[r2SCAN] K2Na2LiIn5O10 (space group R-3m): formation energy = -1.86 eV per atom
[r2SCAN] GaCrO3 (space group R3c): formation energy = -2.24 eV per atom
[PBEsol] GeNbZr (space group I4/mmm, no. 139): formation energy = -0.76 eV per atom
[r2SCAN] As2CoFe (space group Pmn2_1, no. 31): formation energy = -0.13 eV per atom
[HSE06] KNa8O3S9V3 (space group Cmc2_1, no. 36): formation energy = -1.47 eV per atom
[r2SCAN] O3SrZn2 (space group Imm2, no. 44): formation energy = -2.06 eV per atom
[r2SCAN] Ge6La2Ni (space group Cmce, no. 64): formation energy = -0.59 eV per atom
[r2SCAN] CsF2NbO2 (space group Amm2, no. 38): formation energy = -3.11 eV per atom
[r2SCAN] AsGePo3 (space group P2_1/m, no. 11): formation energy = 0.12 eV per atom
[r2SCAN+rVV10] Er2HfS5 (space group Pbam, no. 55): formation energy = -2.14 eV per atom
[r2SCANh] LaNb6O12Sc (space group P-31m, no. 162): formation energy = -2.99 eV per atom
[r2SCAN+rVV10] CdHg2S3SeZn (space group P1, no. 1): formation energy = -0.52 eV per atom
[r2SCAN] K2SnTe5 (space group I4/mcm, no. 140): formation energy = -0.65 eV per atom
[r2SCAN] AlNb4PtTa2 (space group Pmmm, no. 47): formation energy = -0.35 eV per atom
[r2SCAN] zircon O4TbV: formation energy = -3.32 eV per atom
[PBEsol] InIrS3 (space group I4_1/amd, no. 141): formation energy = -0.51 eV per atom
[r2SCAN+U] CuErO2 (space group R-3m, no. 166): formation energy = -2.73 eV per atom
[r2SCAN+rVV10] AuBa2P (space group I4_1/amd, no. 141): formation energy = -0.97 eV per atom
[r2SCAN] Cu5HgSe4Sn2Te4 (space group P-42m, no. 111): formation energy = -0.24 eV per atom
[r2SCAN+rVV10] BiInSe2 (space group C2, no. 5): formation energy = -0.41 eV per atom
[r2SCAN] Cu3Ge15O26 (space group Cm): formation energy = -1.57 eV per atom
[r2SCAN] Ge9K4Sn12Zn2 (space group P4_2/mmc, no. 131): formation energy = -0.16 eV per atom
[PBEsol] AlHO2 (space group R3m, no. 160): formation energy = -2.38 eV per atom [measured: AlHO2 (boehmite, Cmcm): formation enthalpy = -990.4 kJ/mol (298.15 K)]
[r2SCAN] H2SSc2 (space group P-3m1, no. 164): formation energy = -1.33 eV per atom
[r2SCAN+U] Sr5Cu2O8 (space group I4/mmm): formation energy = -2.30 eV per atom
[PBEsol] Bi5In5Pb2Ta3 (space group P4/nmm, no. 129): formation energy = 0.04 eV per atom
[r2SCAN+rVV10] Cs2S3Si2Te2 (space group P2_13, no. 198): formation energy = -0.93 eV per atom
[r2SCANh] TiTaO3N (space group P21/c): formation energy = -2.73 eV per atom
[r2SCAN] Sm3RhO7 (space group Cmcm): formation energy = -2.82 eV per atom
[r2SCAN] AsRhZr (space group F-43m, no. 216): formation energy = -1.16 eV per atom
[r2SCAN] Mg2AlNbO6 (space group R3): formation energy = -3.04 eV per atom
[r2SCAN] N3Sc4 (space group C2/m, no. 12): formation energy = -1.88 eV per atom